Task: estimate the PBEsol result for paramontroseite VO2 (space group Pnma) (+2% biaxial strain in the (001) plane, other dimensions held).
Answer: N(E) within ~0.4 eV of E_F 0.559 states/eV per atom, near-E_F spin polarization 90.70 %, maximum site-projected spin moment 0.861 Bohr magnetons, E_strained − E_unstrained 7.249 meV atom⁻¹ and ⟨σ_∥⟩ (tension positive) 5.285 GPa

Q: What does HSE06 give for MgIn2 (space group Cmmm)?
A: The N(E) within ~0.4 eV of E_F is 0.382 states/eV per atom.